First-principles data

compound; symmetry; system; functional; remark; result
Pd6CuIn5; C2/m; -; BEEF-vdW; -; density of states within about 0.4 eV of the Fermi level 0.373 states/eV per atom
Li2NbO3; C2/m; -; HSE06; -; theoretical band gap 1.67 eV
Y2RuF2; I4/mmm; (101) surface, 13.5 Å film; vdW-DF2; -; work function 3.88 eV
Ba2MgO3; C2/c; As_O (site 1 of 4), 1 of 12 replaced; RS-DDH; doubtful: the k-mesh, or the interpolation on it, may be too coarse; "theoretical widest gap near the Fermi level 1.982 eV; net spin moment of the cell 0.000 μB; largest spin moment on one atom 0.000 μB"